Crystal, Space group, Theory, Remark, Energy of mixing from In2NAs and Ga2NAs in the Pmc21 structure [meV/atom]
In3GaN2As2, Pm, RPBE, doubtful: it includes the strain energy of another functional's geometry, 50.14